formula & symmetry & method & result \\
\hline
Ba3Fe3NbSi2O14 & P321 & r²SCAN+U & average Bader volume per Ba atom 24.3 Å³; average Bader volume per Fe atom 9.2 Å³; average Bader volume per Nb atom 8.8 Å³; average Bader volume per Si atom 2.9 Å³; average Bader volume per O atom 15.7 Å³ \\
BiAlTeO6 & P-31c & r²SCAN shifted to the HSE06 gap with spin–orbit coupling & refractive index n (λ → ∞) 2.10; optical dielectric constant 4.41; index of refraction n for 589 nm light 2.17; static electronic birefringence 0.026; birefringence at 589 nm 0.034; Abbe number 19 \\